DFT results

We ran r2SCAN+rVV10 on Rb₂PtSe₂ [Immm, #71] and found that its elastic constant (C11) is 108 GPa, its elastic constant (C12) is 24.8 GPa, its elastic constant (C13) is 16.4 GPa, its elastic constant (C22) is 47.6 GPa, its elastic constant (C23) is 19.3 GPa and its elastic constant (C33) is 54.2 GPa.
When C13H14N2O4 [P21] is calculated with r2SCAN+rVV10, the elastic constant (C46) is 3.6 GPa.
We ran DFT (r2SCAN) on Co₅In₆ [Immm, #71] and found that its elastic constant (C11) is 188 GPa, its elastic constant (C12) is 62.4 GPa, its elastic constant (C13) is 43.5 GPa, its elastic constant (C22) is 161 GPa, its elastic constant (C23) is 71.3 GPa and its elastic constant (C33) is 187 GPa.
When Y₂MgPd₂ [P4/mbm, #127] is calculated with DFT (r2SCAN), the elastic constant (C11) is 103 GPa, the elastic constant (C12) is 65.6 GPa, the elastic constant (C13) is 70.4 GPa, the elastic constant (C33) is 109 GPa, the elastic constant (C44) is 34.7 GPa and the elastic constant (C66) is 35.5 GPa.
When La₂Cu₅Al₅ [Pmmm, #47] is calculated with DFT (r2SCAN), the elastic constant (C44) is 51.3 GPa, the elastic constant (C55) is 78.3 GPa and the elastic constant (C66) is 73.0 GPa.
When YNi₄Cu [Cmmm, #65] is calculated with DFT (r2SCAN), the elastic constant (C11) is 235 GPa, the elastic constant (C12) is 111 GPa, the elastic constant (C13) is 112 GPa, the elastic constant (C22) is 240 GPa, the elastic constant (C23) is 90.3 GPa and the elastic constant (C33) is 294 GPa.
We ran DFT (r2SCAN) on Ti5Ru4Al [P4/mmm] and found that its elastic constant (C11) is 376 GPa, its elastic constant (C12) is 110 GPa, its elastic constant (C13) is 138 GPa, its elastic constant (C33) is 270 GPa, its elastic constant (C44) is 98.7 GPa and its elastic constant (C66) is 99.6 GPa.
We ran DFT (r2SCAN) on Sc₃GaO [C2/c, #15] and found that its elastic constant (C44) is 59.2 GPa, its elastic constant (C55) is 27.9 GPa, its elastic constant (C66) is 50.8 GPa, its elastic constant (C15) is 8.8 GPa, its elastic constant (C25) is 17.8 GPa and its elastic constant (C35) is -19.9 GPa.
We ran r2SCAN+rVV10 on BiAl₂Te₄ [P4/nnc, #126] and found that its elastic constant (C11) is 41.8 GPa, its elastic constant (C12) is 4.8 GPa, its elastic constant (C13) is 10.8 GPa, its elastic constant (C33) is 65.8 GPa, its elastic constant (C44) is 17.1 GPa and its elastic constant (C66) is 13.1 GPa.
We ran DFT (r2SCAN) on IrGa2 [Cmcm] and found that its elastic constant (C44) is 61.2 GPa, its elastic constant (C55) is 84.1 GPa and its elastic constant (C66) is 82.0 GPa.
When Ir₂ZnB [Cmcm, #63] is calculated with DFT (r2SCAN), the elastic constant (C44) is 110 GPa, the elastic constant (C55) is 90.0 GPa and the elastic constant (C66) is 96.8 GPa.
We ran DFT (r2SCAN) on Cr3Pt5 [Cmmm] and found that its elastic constant (C11) is 325 GPa, its elastic constant (C12) is 168 GPa, its elastic constant (C13) is 153 GPa, its elastic constant (C22) is 332 GPa, its elastic constant (C23) is 160 GPa and its elastic constant (C33) is 309 GPa.
When BaBiO₂F [P2₁/m, #11] is calculated with DFT (r2SCAN), the elastic constant (C11) is 40.9 GPa, the elastic constant (C12) is 26.1 GPa, the elastic constant (C13) is 24.1 GPa, the elastic constant (C22) is 96.5 GPa, the elastic constant (C23) is 25.4 GPa and the elastic constant (C33) is 61.8 GPa.
We ran r2SCAN+U on ZnIn2VO6 [P1] and found that its elastic constant (C45) is 4.6 GPa, its elastic constant (C46) is 0.9 GPa and its elastic constant (C56) is 13.9 GPa.
We ran r2SCAN+rVV10 on C₁₂H₁₃NO₄ [P1̄, #2] and found that its elastic constant (C44) is 6.4 GPa, its elastic constant (C55) is 8.0 GPa, its elastic constant (C66) is 7.5 GPa, its elastic constant (C14) is 2.5 GPa, its elastic constant (C15) is 3.8 GPa and its elastic constant (C16) is 5.3 GPa.
We ran DFT (r2SCAN) on Ca₂MnRh₄Ge₃ [P4̄m2, #115] and found that its elastic constant (C11) is 176 GPa, its elastic constant (C12) is 87.7 GPa, its elastic constant (C13) is 105 GPa, its elastic constant (C33) is 172 GPa, its elastic constant (C44) is 41.9 GPa and its elastic constant (C66) is 57.6 GPa.